Simulation summary

| Formula | Space group | Theory | Magnetic moment [μ_B/atom] |
|---|---|---|---|
| RbCu3S2 | C2/m, monoclinic | r2SCAN+rVV10 | 0.0 |
| NaLaMgTeO6 | R3 | DFT (r2SCAN) | 0.0 |
| antiperovskite Ce3AlN | - | r2SCAN+rVV10 | 0.5 |
| SnBrF | Aem2 | r2SCAN+rVV10 | 0.0 |